First-principles data

[FeF2(H2O)4]+ + F- = [FeF3(H2O)3] + H2O (aqueous)
functional: LC-ωPBE-D3(BJ)/SMD//B3LYP-D4 with no outer waters
remark: the same calculation in ωB97M-V/SMD missed its lab check; the method's mean absolute error on like measurements is 8.8 log units
log10 of the complex formation constant at 25 °C: 17.4

orthorhombic Li2Tl (No. 63), axes a < c < b
functional: r2SCAN
a: 4.720 Å
lattice parameter b: 10.079 Å
lattice parameter c: 4.781 Å

initially bare TiN(100) with 8.4 N per nm² removed and 2 O put in place of each, 0.71 nm² cell
functional: r2SCAN+rVV10
remark: a rebuilt layer, which a real surface needn't reach; from a provisional projection
baseline mean ICOHP per surviving Ti–N back bond, prior to modification, surface Ti that goes on to bond 1 added O: -3.11 eV
mean ICOHP of the intact Ti–N back bonds after modification, for surface Ti bonded to 1 added O: -3.27 eV

a-In–Ga–Zn–O with cation ratio In:Ga:Zn = 2:1:2, O atom (bonded to 1 In, 1 Ga and 1 Zn; 3.21 Å from the defect) at an O vacancy holding one H (charge +1; as H on metal; the missing O was bonded to 1 In, 1 Ga and 1 Zn; nearest metals Ga at 1.8 Å, Zn at 1.9 Å, In at 2.2 Å, In at 3.5 Å and Ga at 3.5 Å)
functional: LAK on r2SCAN geometries
remark: such values missed their lab check; a learned potential made the glass
¹⁷O C_Q: 3.88 MHz

N_O in amorphous In-Ga oxide (In:Ga = 3:1), Fermi level at the conduction band minimum, against ½N2 and ½O2
functional: HSE06
remark: a learned potential made the glass; not checked against measurements, and a related check on crystals missed; a single hole may be bound too weakly
root-mean-square deviation of the formation energy from its site average, charge 0: 0.18 eV

amorphous InGaZnO4, O atom (bonded to 1 In and 2 Ga; 2.71 Å from the defect) at interstitial H (charge -1; as H on metal; nearest metals In at 2.1 Å, In at 2.1 Å, Zn at 2.7 Å, Ga at 2.7 Å and In at 2.7 Å)
functional: LAK on r2SCAN geometries
remark: such values missed their lab check; a learned potential made the glass; usually not the lowest form at this charge
¹⁷O C_Q: 4.68 MHz

aqueous-phase reaction of OH⁻ with SiH2(OH)-SiH2SiH3 (Si cluster model) that breaks the Si-Si bond, 3 further explicit waters, etchant at 1 mol/L, associative path
functional: ωB97M-V/C-PCM//B3LYP-D4
remark: this method missed its lab check
Gibbs free energy of the reactant complex relative to the separated reactants at 25 °C: -16.8 kJ mol⁻¹
G_rel of the 1st TS (forming Si–O bond, 25 °C, zero at separated reactants): 29.6 kJ mol⁻¹
G(first intermediate, adduct) − G(separated reactants) at 25 °C: 8.3 kJ mol⁻¹
free energy of intermediate 2, with the bond cleaved and a new group on the centre, relative to the isolated reactants at 25 °C: -30.8 kJ mol⁻¹
free energy of the H-transfer transition state TS3 relative to the isolated reactants at 25 °C: -18.1 kJ mol⁻¹
ΔGPC relative to isolated reactants (T = 25 °C): -106.9 kJ mol⁻¹

the gas-phase dissociative ionization e⁻ + GeF(OH)2 → GeF(OH)⁺ + OH + 2 e⁻
functional: PBE0-D3(BJ)//ωB97X-D3(BJ)
remark: not checked against measurements
thermochemical onset at 0 K: 12.45 eV

a Si dangling bond (backed by two Ge and one O) with added Cl near the interface of HfO2/SiO2 on Si0.75Ge0.25(001) strained to Si, 0.4 Å into the Si0.75Ge0.25 from interface 4, the lower (001) face of Si0.75Ge0.25 against SiO2
functional: HISS
remark: one site in one model; the site was built around H, so may be tight; a lower structure may be missing; not checked against measurements
energy of reaction for passivation, with the atomic chemical potential fixed by Cl2 molecules and EF at the centre of the Si0.75Ge0.25 band gap (negative if energy is released): -3.20 eV
passivation reaction energy (negative if exothermic) from HCl, releasing 1/2 H2 (Fermi level at mid-gap of Si0.75Ge0.25): -2.18 eV

bare NiAl (110) substrate, surface Al atom (bonded to 6 Ni and 4 Al, and to Cl of the adsorbate; level with the adsorbate-free surface's top heavy atom; one of 4 alike) beside reacted Cl2 (split into 2 × Cl (on Al and Ni)), coverage 1.08 per nm²
functional: r2SCAN ΔSCF on r2SCAN+rVV10 geometries
remark: its lab check passed, but had no case like this; other products may be lower
Al 2p3/2 relative binding energy (substrate line set to zero): 0.18 eV
Al 2p3/2 initial-state shift vs. the substrate line: 0.46 eV
Al 2p3/2 final-state shift vs. the substrate line: -0.28 eV

tetragonal Hf0.5Zr0.5O2 in P42/nmc with Al at 12.5% and Ti at 6.25% of the cation sites and O vacancies at 3.12% of the O sites for charge neutrality, stress-free, one quasi-random Hf13Zr13Al4Ti2O62 cell
functional: HSE06 on r2SCAN+rVV10 geometries
remark: not checked against measurements
calculated band-gap energy (counting any defect levels): 4.75 eV

amorphous SiO2 with 4.1×10¹⁴ OH/cm², reaction O-H* + SiHCl3 → O-SiCl3* + H2, 1.45 nm² cell
functional: optB88-vdW//r2SCAN+rVV10
remark: not checked against measurements; one patch of a glass that a learned potential made; the slab has a lower form
reaction energy with the products still adsorbed, referenced to the separated reactants: -1.24 eV
ΔE, separated reactants → separated products: -1.16 eV
energy required to desorb the gaseous product: 0.07 eV

reaction Ru(CH3)Cp(CO)2* → Ru(CH3)(CO)2* + (Cp)* on Ru(0001)
functional: optB88-vdW//rev-vdW-DF2
remark: this method puts whole depositions too far uphill
energy of reaction with all species adsorbed separately: -0.91 eV

perovskite SrTiO3:In,Ta (1 In_Ti + 1 Ta_Ti per 4 f.u.), lowest arrangement found, stress-free, space group P1, pseudocubic axes a ≤ b ≤ c
functional: PBEsol
remark: not checked against measurements; omits the quantum motion that keeps real SrTiO3 non-polar; includes local shifts around the defects
average Ti polar off-centering along a: 0.093 Å
b component of the average Ti polar displacement: 0.095 Å
average Ti polar off-centering along c: 0.014 Å

gas-phase ligand-exchange reaction Ga(C2H5)3 + SiH2Cl2 → Ga(C2H5)2Cl + SiH2ClCH2CH3
functional: transition-state theory with Eckart tunneling on PW6B95-D3(BJ)//ωB97X-D3(BJ)
remark: not checked against measurements
base-10 logarithm of the limiting high-pressure rate constant k∞ in cm³ molecule⁻¹ s⁻¹ at 100 °C: -26.2
base-10 logarithm of the limiting high-pressure rate constant k∞ in cm³ molecule⁻¹ s⁻¹ at 200 °C: -24.0
base-10 logarithm of the limiting high-pressure rate constant k∞ in cm³ molecule⁻¹ s⁻¹ at 300 °C: -22.5
base-10 logarithm of the limiting high-pressure rate constant k∞ in cm³ molecule⁻¹ s⁻¹ at 400 °C: -21.4

aqueous cleavage of the Si-O bond of Si(OH)2-O in the ring Si(OH)2O(Si(OH)2O) (a cluster model of strained SiO2) by F⁻, 3 further explicit waters, etchant at 1 mol/L, associative path
functional: r2SCAN-D4/SMD//B3LYP-D4
remark: this method missed its lab check
Δ‡G at 25 °C (greatest increase from the reactants or any preceding local minimum): 22.6 kJ mol⁻¹
log10(k_Eyring/s⁻¹) per bond at 25 °C with 1 mol/L etchant: 8.8

B4 ZnO, V_Zn–Li_Zn complex, charge -2, spin 1/2, about C1 symmetry, nucleus: Zn with 4 O at 1.94 to 1.99 Å, 3.48 Å from the atom with the most spin
functional: DD-PBE0 on HSE06 geometries
remark: the isotropic part lacks core polarization
a_iso(⁶⁷Zn): -1.00 MHz
axial hyperfine parameter b(⁶⁷Zn) (where A∥ = a + 2b): 0.09 MHz

the gas-phase dissociative electron attachment e⁻ + AsCl2Br → AsCl2 + Br⁻
functional: CCSD(T)//ωB97X-D3(BJ)
remark: not checked against measurements
thermochemical onset at 0 K: -0.73 eV

CH3CH2C(O)CHCHCHCH* + O* → CH3CH2C(O)CCHCHCH* + OH* on Co(0001)
functional: r2SCAN+rVV10//rev-vdW-DF2
remark: the same calculation in rev-vdW-DF2 missed its lab check; its magnetic state may differ from rev-vdW-DF2's
reaction barrier referenced to the separately adsorbed reactants: 1.46 eV

gas-phase reaction HfCp2Cl2 + C6H5OH → Hf(OC6H5)CpCl2 + CpH, second reactant: a molecular model of a phenolic hydroxyl; surface modeled: an oxidised carbon mask, or a resist
functional: transition-state theory with Eckart tunneling on PW6B95-D3(BJ)//ωB97X-D3(BJ)
remark: not checked against measurements; part of the path wasn't followed, so the barrier may be higher
base-10 logarithm of the limiting high-pressure rate constant k∞ in cm³ molecule⁻¹ s⁻¹ at 100 °C: -26.3
base-10 logarithm of the limiting high-pressure rate constant k∞ in cm³ molecule⁻¹ s⁻¹ at 200 °C: -24.2
base-10 logarithm of the limiting high-pressure rate constant k∞ in cm³ molecule⁻¹ s⁻¹ at 300 °C: -22.8
base-10 logarithm of the limiting high-pressure rate constant k∞ in cm³ molecule⁻¹ s⁻¹ at 400 °C: -21.8

4H-SiC, Ga_C center, on the 2b site with 4 Si neighbours at a mean 1.88 Å, with the pure elements as reservoirs
functional: r2SCAN with HSE06 band edges
remark: not converged with the cell's size; not checked against measurements
defect formation energy with EF halfway between the VBM and CBM: 6.61 eV
equilibrium charge state for a mid-gap Fermi level: 0.00 e

isolated Li⁰–Br⁰ atom pair, lowest electronic state found, head-on collision, by centre-of-mass energy
functional: scalar-relativistic MP2
remark: not checked against measurements
apsis of the collision at 1 eV: 1.457 Å
apsis of the collision at 3 eV: 1.385 Å
apsis of the collision at 10 eV: 1.219 Å
apsis of the collision at 30 eV: 0.972 Å
apsis of the collision at 100 eV: 0.680 Å
apsis of the collision at 300 eV: 0.4768 Å

Zr-doped ZnO (P63mc, 2.78% of Zn sites substituted, 1.2×10²¹ cm⁻³), periodic array of neutral dopants, at the undoped r2SCAN lattice, no spin-orbit coupling
functional: TASK on r2SCAN geometries
remark: the same calculation in HSE06 missed its lab check
Drude effective mass in the c direction of the dopant-free host with the same number of electrons in rigid bands: 0.528 m_e
optical effective mass normal to c of the undoped host at the same electron density in the rigid-band approximation: 0.550 m_e

the reaction CH2CCH* → CH2C* + CH* on Ir(111)
functional: harmonic transition-state theory on optB88-vdW//rev-vdW-DF2
remark: the same calculation in rev-vdW-DF2 missed its lab check on barriers
log10 of the forward rate constant in s⁻¹ at 200 °C: 4.3
log10 of the forward rate constant in s⁻¹ at 300 °C: 5.9
log10 of the forward rate constant in s⁻¹ at 400 °C: 7.0
common logarithm of the rate constant of the back reaction in s⁻¹ per site, at 300 °C and unit coverages: 0.4

AsH3 adsorbed on bare rutile SnO2(110), coverage 0.78 per nm², intact
functional: rev-vdW-DF2//r2SCAN+rVV10
remark: not checked against measurements; depends on the slab's thickness; at best metastable, as a reacted form is lower in r2SCAN+rVV10
adsorption energy (negative if bound): -0.92 eV

the gas-phase dissociation V(NEtMe)⁺ (rearranged) → V⁺ + NEtMe
functional: ωB97M-V//ωB97X-D3(BJ)
remark: not checked against measurements; unsure, as CCSD(T) disagrees
reaction energy for dissociation at 0 K: 3.61 eV

In-Zn-O in the amorphous phase (In:Zn at. ratio 1:1), Zn atom (bonded to 4 O; 3.35 Å from the defect) at an O vacancy holding two H (charge 0; as two H on metals; the missing O was bonded to 4 In; nearest metals In at 2.1 Å, In at 2.1 Å, In at 2.3 Å, In at 2.5 Å and In at 3.5 Å)
functional: LAK on r2SCAN geometries
remark: such values missed their lab check; a learned potential made the glass; includes a lasting rearrangement of the glass
⁶⁷Zn quadrupolar coupling constant C_Q: 11.0 MHz

P at the Ir(111)/β-Si3N4(0001) coincidence interface, one solute atom per 1.60 nm², matched at 25:3 surface cells, rotated by 30°, Si3N4 strained by 3.2% and 3.2%
functional: PBEsol
remark: not checked against measurements; an idealized interface, with no sites tried inside the Si3N4
segregation energy at the most stable site, relative to a substitutional site in bulk Ir (negative = favorable segregation): -2.24 eV

reaction Mo(N(CH3)2)(NH3)* → Mo(N(CH3)2)(NH2)* + H* on Mo/N-terminated β-Mo2N(001)
functional: r2SCAN+rVV10//rev-vdW-DF2
remark: the same calculation in rev-vdW-DF2 missed its lab check
Ea from the adsorbed reactant: 0.69 eV

Yb-doped polar orthorhombic ZrO2 (Pca2₁) with Yb on 6.25% of cation sites and charge-compensating vacancies on 1.56% of O sites, stress-free, one quasi-random Zr30Yb2O63 cell, single domain, axis 1 the long one and 3 along the polarization as counted from fluorite
functional: PBEsol
remark: not checked against measurements
elastic stiffness C44: 76 GPa
elastic stiffness C55: 74 GPa
elastic stiffness C66: 107 GPa

L12 HfRh3
functional: r2SCAN
remark: not checked against measurements
product of bulk resistivity and electron mean free path, ρ₀λ, for constant mean free path: 7.42 ×10⁻¹⁶ Ω m²

solid Au(C9H18N2)(hmds) (C9H18N2 has SMILES CC(C)N1[C-]=[N+](C(C)C)CC1), molecular crystal, space group C2/c, 2 formula units per primitive cell
functional: PBE0-D4//rev-vdW-DF2
remark: the same calculation in rev-vdW-DF2 missed its lab check on differences between like compounds
sublimation energy excluding zero-point and thermal contributions: 131.4 kJ mol⁻¹
enthalpy of sublimation at 298 K, estimated as the static sublimation energy minus 2RT: 126.5 kJ mol⁻¹
D4 contribution to ΔE_sub (static): 136.7 kJ mol⁻¹